We ran DFT (PBEsol) on Ba₃SrCa₂S₆ in No. 8 and found that its static dielectric constant κ is 13.6.
We ran DFT (PBEsol) on KZrF₅ in No. 71 (under biaxial strain of -0.5% in the (001) plane) and found that its static dielectric constant κ is 8.9.
When Zn₂ScGa₃O₈ in No. 166 is calculated with DFT (PBEsol), the static dielectric constant κ is 12.8.
When MgCd₂HgS₄ in No. 121 (under biaxial strain of -1% in the (001) plane) is calculated with DFT (PBEsol) (remark: doubtful), the static dielectric constant κ is 10.6.